Simulation summary

P63/mmc V2AlC(0001) on C2/c Bi2Ti4O11(201) / r²SCAN+rVV10 with HSE06 band edges (remark: this method failed a lab check: a barrier's change between two metals on one substrate) / electron barrier 0.37 eV / hole barrier 3.19 eV
LaPd3 in contact with AlP (001) / r2SCAN meta-GGA / interface energy 0.34 J/m²
BP (110) [F-43m]/ZnS (110) [F-43m] stack / r²SCAN+rVV10 / work of separation 1.02 J/m² / shortest distance across 1.93 Å / interface dipole 0.89 eV
Sb2Te2Se/HfSe2 van der Waals heterostructure / HSE06 with r²SCAN's spin-orbit shift / calculated lower sheet's gap 1.132 eV / calculated upper sheet's gap 0.762 eV
TiC (100) [Fm-3m]/Pt2Si (100) [I4/mmm] stack / r²SCAN+rVV10 / work of separation 2.32 J/m² / shortest distance across 2.12 Å / contact potential -0.83 eV
monolayer phosphorene on Cr(100) / r²SCAN+rVV10 with HSE06 band edges (remark: the sheet didn't stay whole; this method failed a lab check: a barrier's change between two contacts, against spectra) / electron barrier 0.958 eV / hole barrier 0.559 eV
Pt(111) on Ga2O3(01−12) (corundum structure) / r²SCAN+rVV10 with HSE06 band edges / electron barrier 1.77 eV [expt.: Pt on Ga2O3 (β): Schottky barrier for electrons 1.04 eV (298 K, Pt/Au contact on bulk crystal)]
Pm-3m YZn(100) on Fd-3m Ge(100) / r²SCAN+rVV10 with HSE06 band edges (remark: this method failed a lab check: a barrier's change between two metals on one substrate) / electron barrier 0.71 eV / hole barrier -0.04 eV
Au (111) in contact with HfSiO4 (101) / r²SCAN+rVV10 with HSE06 band edges / electron barrier 4.47 eV
ErSb (100) [Fm-3m]/La2Zr2O7 (110) [Fd-3m] stack / r²SCAN+rVV10 (remark: this method failed a lab check: work of separation) / work of separation 0.74 J/m²
Pmc21 AlInN2(010) [wurtzite (10-10)] on Cmcm MgTi2O5(110) / r²SCAN+rVV10 / work of separation 2.19 J/m² / shortest distance across 2.03 Å / interface dipole -0.29 eV
InSb/InAlSb (81.25% In), (110) orientation, at the in-plane lattice constant of InSb / HSE06 with spin–orbit coupling / electron barrier from the first layer into the second 0.144 eV / hole barrier from the first layer into the second 0.054 eV / calculated first layer's gap 0.077 eV / calculated second layer's gap 0.275 eV
GaAs0.4375P0.5625/AlAs0.125P0.875 on GaAs0.4375P0.5625(001) / HSE06 with spin–orbit coupling / electron barrier from the first layer into the second -0.668 eV / hole barrier from the first layer into the second 0.742 eV / calculated first layer's gap 2.023 eV / calculated second layer's gap 2.096 eV
Te in place of As at the interface of Pt(001) on GaAs(001), 1.56×10¹⁴ per cm² / r2SCAN meta-GGA (remark: a lone dopant may differ; an idealized interface; this method failed its lab check on Si and Ge) / energy relative to the main interface site (in place of As, in the interior of GaAs) 1.25 eV / energy relative to the main interface site (in place of As, in the eighth atomic layer of GaAs) 0.89 eV / energy relative to the main interface site (in place of As, in the fourth atomic layer of GaAs) 0.35 eV / energy relative to the main interface site (in place of As, in the second atomic layer of GaAs) 0.00 eV
InSe (0001) [P63/mmc]/Ar (111) [Fm-3m] heterojunction / r²SCAN+rVV10 with HSE06 band edges / valence offset (film less substrate) 5.21 eV / conduction offset (film less substrate) -4.08 eV
CoAl (110) in contact with Pb-terminated PbTiO3 (100) / r²SCAN+rVV10 with HSE06 band edges (remark: the interface didn't stay intact) / electron barrier 0.76 eV